Simulation summary

cubic TiSi (titanium monosilicide) (Pm3̄m) by SevenNet-l3i5 (machine-learned potential) => atomic volume 15 Å^3/atom